First-principles data

optB88-vdW//r2SCAN+rVV10 run on bare TiN(100), HfCl4 adsorbed on a full inhibitor layer of ethanol (bound by EtOH → C2H5O* + ½ H2; 6.7 per nm²), less one molecule per cell,, 1.78 nm² cell (remark: not checked against measurements; it binds more strongly between the inhibitors) finished: ΔE_ads for the molecularly adsorbed state (negative = stable) = -0.68 eV
binary-encounter-Bethe (BEB) theory on Hartree-Fock orbitals with an ωB97M-V threshold run on gaseous ZrF3(OH), name: trifluoro(hydroxo)zirconium (remark: not checked against measurements; Hartree-Fock's electronic state may differ from DFT's) finished: total electron ionization (EI) cross-section maximum = 7.93 Å², position of the maximum in the electron ionisation cross-section = 114 eV
LC-ωPBE-D3(BJ)/SMD//B3LYP-D4 run on the aqueous cleavage of the Si-O bond of Si(OH)3-OAl(OH)2(H2O) (a cluster model of a silicate of Al) by water, 3 further explicit waters, in pure water, associative path (remark: this method missed its lab check; includes the metal's uptake of water; the metal may hold too few waters; forms with a further bridge, which can be much lower, were left out) finished: ΔG(separated reactants → reactant complex) at 25 °C = -17.4 kJ/mol, relative Gibbs energy of TS1 (Si-O bond forming and H transfer, 25 °C, separated reactants taken as zero) = 56.6 kJ/mol, ΔG of the first intermediate (adduct) vs. separated reactants at 25 °C = 53.1 kJ/mol, free energy at 25 °C of the second activated complex (2 hydrogen transfers) relative to the sum of the individual reactant free energies = 61.7 kJ/mol, ΔG of the second intermediate vs. separated reactants (adduct, 25 °C) = 43.0 kJ/mol, Gibbs free energy of TS3 (Si-O bond cleavage) relative to the separated reactants at 25 °C = 48.7 kJ/mol
r2SCAN ΔSCF on r2SCAN+rVV10 geometries run on Ir(111) slab with a p(2×2) array of O adatoms in threefold fcc positions (¼ monolayer), Si atom (in ClHSi; bonded to H and Cl, and to O and Ir of the surface) of reacted SiH2Cl2 (split into ClHSi (on Ir and O), OH (with O from the slab, with no bond to the surface) and Cl (on Ir)), adsorption density 0.98 nm⁻² (remark: not checked against measurements; other products may be lower) finished: Si 2p3/2 core-level shift relative to Si bonded to 2 H and 2 Cl in gas-phase SiH2Cl2 after adding the work function of the adsorbate-free surface = -2.76 eV, initial-state contribution to the Si 2p3/2 core-level shift relative to Si bonded to 2 H and 2 Cl in gas-phase SiH2Cl2, after adding the work function of the adsorbate-free surface = 0.01 eV, final-state (screening) part of the Si 2p3/2 shift (relative to Si bonded to 2 H and 2 Cl in gaseous SiH2Cl2, after adding the adsorbate-free surface's work function) = -2.77 eV
rev-vdW-DF2 run on cyclo[CH2CH2CH2CH2CH2CH]* ⟶ cyclo[CH2CH2CH2CH2CHCH]* + H* on RuAl(100) with Al termination (remark: not checked against measurements) finished: energy change of the surface reaction, each species adsorbed on its own = 0.52 eV
ωB97M-V//ωB97X-D3(BJ) run on gas-phase dissociation GaMe2(Me-amd) → GaMe(Me-amd) + CH3, Me-amd: N,N'-dimethylacetamidinato (remark: not checked against measurements) finished: energy required to break the bond at T = 0 K = 3.33 eV
r2SCAN with spin–orbit coupling + Boltzmann transport with a constant mean free path run on Heusler Cu2ZrAl (Fm-3m), r2SCAN structure (remark: the same calculation in r2SCAN missed its lab check) finished: Hall carrier concentration n_H at 295 K (from the magnitude of the mean R_H) = 3.08 ×10²² cm⁻³, μ_H/λ at 295 K (mean free path λ in nm) = 1.64 cm² V⁻¹ s⁻¹
BEEF-vdW on rev-vdW-DF2 geometries run on clean Ru(0001) single-crystal surface, ordered monolayer of the thiol C7H8S (R-SH → RS* + ½ H2, R = benzyl) (remark: this kind of calculation missed its lab check) finished: coverage Γ of lowest E per molecule (tested at 3.17, 3.97 and 4.54) = 3.17 molecules/nm²
binary-encounter-Bethe (BEB) theory on Hartree-Fock orbitals with an ωB97M-V threshold run on gaseous TiCl2(NH2)2, name: diamidodichlorotitanium (remark: not checked against measurements; Hartree-Fock's electronic state may differ from DFT's) finished: total electron ionization (EI) cross-section maximum = 14.2 Å², position of the maximum in the electron ionisation cross-section = 76 eV
r2SCAN on PBEsol geometries run on cobalt (P63/mmc), randomly distributed C interstitials, c = 12.0/100 per lattice site, FM starting guess (remark: this functional tends to overestimate metals' moments) finished: electronic density of states at the Fermi energy, N(E_F) = 0.76 states/(eV atom)
rev-vdW-DF2 on r2SCAN+rVV10 geometries run on isolated Na atom on substrate-free 1T-PtSe2 single layer with a cross-layer Se vacancy pair on nearest-neighbour top and bottom sites (remark: not checked against measurements) finished: through-sheet diffusion barrier from where the atom lands = 1.70 eV
HSE06 hybrid DFT run on wurtzite-type AlN with zinc substituted on 25% and zirconium on 25% of the cation sites, cell and ions relaxed to zero stress, single Al24Zn12Zr12N48 SQS cell (remark: not checked against measurements) finished: a-axis lattice parameter = 3.295 Å, cell length c = 5.061 Å
RPBE on rescaled rev-vdW-DF2 geometries run on N_Rh in the outermost atomic layer of Rh(111), relaxed N position: off-site (remark: the same calculation in rev-vdW-DF2 missed its lab check on pure metals; metastable, as the impurity lies lower away from the site) finished: energy change on replacing one rhodium atom with nitrogen drawn from gaseous NH3 less 3/2 H2, the removed atom going to solid rhodium = 2.23 eV, impurity segregation energy, E(this site) − E(same site type 4.3 Å deep) = -1.65 eV
rev-vdW-DF2//r2SCAN+rVV10 run on a-Al2O3 with 7.2 F/nm², reaction Al(acac)2* + F* + Hacac(g) → Al(acac)3* + HF(g) at a top Al atom (originally bonded to 2 O and 2 F), surface unit cell of 1.11 nm² (remark: not checked against measurements; a state may be metastable; crowded by its periodic images; one patch of a glass that a learned potential made; the surface is metastable, as it has a lower form) finished: reaction energy of ligand uptake = 0.40 eV
rev-vdW-DF2 run on Mo(CH3C(O)CC(CH3)O)(acac) adsorbed on Mo(110), acac: acetylacetonate finished: shortest adsorbate-surface Mo-Mo bond length = 2.45 Å, smallest bond length between C of the adsorbate and Mo of the surface = 2.26 Å, smallest bond length between H of the adsorbate and Mo of the surface = 2.11 Å, smallest bond length between O of the adsorbate and Mo of the surface = 2.12 Å, adsorbate C–H bond length = 1.14 Å, max. C-C bond length (adsorbate) = 1.52 Å
r2SCAN+rVV10//rev-vdW-DF2 run on reaction 2 Ni(Me-amd)2(g) + SiH4(g) → Ni2Si(s) + 4 CH3CHNCH3(g) + 4 HCN(g) + 4 H2(g), Me-amd: N,N'-dimethylacetamidinate (remark: this method missed its lab check, putting depositions too far uphill) finished: electronic energy change of the reaction, ΔE = 4.79 eV, reaction Gibbs energy at 200 °C with all gaseous species at partial pressures of 1 bar = -2.39 eV, reaction Gibbs energy at 300 °C with all gaseous species at partial pressures of 1 bar = -3.68 eV, reaction Gibbs energy at 400 °C with all gaseous species at partial pressures of 1 bar = -4.96 eV
r2SCAN+rVV10 run on non-crystalline SiO2 with 4.1 surface OH groups per square nanometer, dimethylbis(methylcyclopentadienyl)hafnium adsorbed on a full inhibitor layer of acetic acid (bound by AcOH + OH* → C2H3O2* + H2O; 3.4 per nm²), 1.45 nm² surface unit cell (remark: one patch of a glass that a learned potential made; the slab has a lower form) finished: nearest-neighbour distance from the molecule's H to inhibitor O = 2.32 Å, precursor Hf height above the top non-hydrogen atom of the undisturbed layer = 1.3 Å, Bader net charge of the adsorbate = 0.02 e
PBEsol on HSE06 geometries run on monoclinic hafnia, La–vacancy complex (La_Hf–V_O), charge 0, spin 1/2, on the O site with 3 Hf at a mean 2.08 Å, about C1 symmetry, nucleus: La with 7 O at 2.23 to 3.13 Å, part of the defect, 3.74 Å from the atom with the most spin finished: local spin population from Voronoi analysis = 0.198 electrons
r2SCAN+rVV10 run on non-crystalline InGaZnO4 carrying 6.9 OH per nm² of surface, surface O atom (bonded to 2 Zn, and to Si of the adsorbate; 1.1 Å below the adsorbate-free surface's top heavy atom) beside intact adsorbed SiHCl3, adsorption density 0.86 nm⁻² (remark: one small patch, and a learned potential made the glass; the surface is metastable, as it has a lower form; at best metastable, as a reacted form is lower; a bond of the surface opens) finished: smallest bond length d(O–Zn) = 1.92 Å, longest O-Zn bond distance = 1.96 Å, distance from surface O to the bonded Si atom of the adsorbate = 1.62 Å
ωB97M-V/SMD//B3LYP-D4 run on Si–N bond cleavage in Si(CH3)(OH)2-NHSiH3 (a cluster model of SiCN) by HF2⁻ in aqueous solution, explicit solvation by 3 further H2O, 1 mol dm⁻³ etchant, by an associative mechanism (remark: this method missed its lab check) finished: electronic energy of the pre-reaction complex with respect to the separated reactants = -51.6 kJ/mol, TS1 electronic energy relative to the free reactants (Si-F bond forms) = -9.0 kJ/mol, electronic energy ΔE of the addition intermediate referenced to the free reactants = -70.0 kJ/mol, ΔE(TS2, Si–N cleavage) relative to separated reactants = -65.3 kJ/mol, E_elec(PC) rel. to isolated reactants = -100.4 kJ/mol
r2SCAN+rVV10 run on Ca-substituted polar orthorhombic HfO2 with Ca on 3.12% of cation sites and 1.56% of the O sites vacant to compensate it, (111) layer strained biaxially by +3%, random alloy modelled by a single Hf31CaO63 SQS, no domain walls, long axis as 1 and polarization direction as 3, fluorite taken as the nonpolar reference (remark: not checked against measurements) finished: elastic constant C11 = 232 GPa, elastic constant C22 = 370 GPa, elastic constant C33 = 374 GPa, elastic constant C23 = 108 GPa, elastic constant C13 = 55 GPa, elastic constant C12 = 86 GPa
HSE06 hybrid DFT run on O vacancy with one H inside, in amorphous InGaO (cation ratio In:Ga = 1:1), averaged over sites, Fermi level at E_C, chemical potentials from ½O2 and ½H2 (remark: a learned potential made the glass; not checked against measurements; some of its traps are shallow in r2SCAN, and may ionise in a larger cell) finished: formation energy in charge state -1 = 4.76 eV
one-shot HSE06 on r2SCAN+rVV10 orbitals and geometries run on M-phase (P21/c) ZrO2 (100) film with 6 layers of metal ions and vacuum on both sides, pristine surface, (2×1) cell (remark: this method missed its lab check; the k-mesh can miss a band edge) finished: IE from the bulk valence band edge (two-face mean) = 8.52 eV
ωB97M-V/C-PCM//B3LYP-D4 run on reaction of Ti(OH)3(NHTi(OH)3) with HCl in water to yield Ti(OH)3(NH2) and TiCl(OH)3, undissociated species, c = 1 mol/L, pure H2O as implicit solvent only (remark: checked against only a few measurements) finished: Gibbs free energy of reaction at 25 °C = -112.0 kJ/mol